First-principles data

Calculations on MgZn4O5 in #71 with SevenNet-l3i5 (machine-learned potential) yield an energy of formation of -1.58 eV/atom.

With PET-OMat-S (machine-learned potential), we obtain for ScAlGe in #63 a volume of 18.2 Å³/atom.